Q: What does rev-vdW-DF2 give for Magnéli phase Ti6O11 in P-1, triclinic (remark: has imaginary modes; open d shells are described poorly without a U)?
A: The minimum O-O distance is 2.583 Å, the d_min(O-Ti) is 1.851 Å and the minimum Ti-Ti distance is 2.816 Å.

Q: What does scalar-relativistic r2SCAN give for an isolated pair of neutral B and Se atoms (lowest electronic state found, spin-unrestricted)?
A: The N_α − N_β at R = 0.1 Å is 1, the N_α − N_β at R = 0.125 Å is 1, the N_α − N_β at R = 0.15 Å is 1, the N_α − N_β at R = 0.2 Å is 1, the N_α − N_β at R = 0.25 Å is 1 and the N_α − N_β at R = 0.3 Å is 1.